Calculated properties

crystal & space group & system & functional & remark & result \\
\hline
AuLaBaTe3 & Cmcm, orthorhombic & neutral v_Au, 36-atom simulation cell & HSE06 & - & calculated largest E_g near the Fermi energy 1.421 eV; calculated ε(lowest unoccupied) − ε(highest occupied) 0.000 eV \\
CoMoV2 & Fm-3m, cubic & - & r²SCAN & - & lattice parameter a 5.940 angstrom \\
Mn11FePt4Pd2Ni2 & I4mm & - & r²SCAN & doubtful: it relaxed to a cell whose proportions differ from the given one's by over 8% & net magnetic moment μ 2.57 μB/atom \\
AlZn5Ag2 & I4/mmm, tetragonal & Li_Zn (next to 4 Ag, 2 Al and 6 Zn), 1 out of 20 & OFR2 & - & DOS near E_F (about ±0.4 eV) 0.281 states/eV per atom \\
Al3PAs2 & C2, monoclinic & - & HSE06 & - & calculated smallest valence-to-conduction band gap at the same k-point 2.114 eV \\
hexagonal pentatitanium trisilicide & - & Al_Si, 1 out of 18 & PET-MAD-S 1.6 (machine-learned potential) & - & energy of substitution 1.43 eV \\
AlCoRuZr & Imm2, orthorhombic & - & PBEsol & - & volume per atom 14.3 Å3/atom \\
GaPtRh2Sc4 & R-3m, rhombohedral & Sn_Ga, 1 out of 4 & r²SCAN & - & DOS near E_F (about ±0.4 eV) 0.511 states/eV per atom \\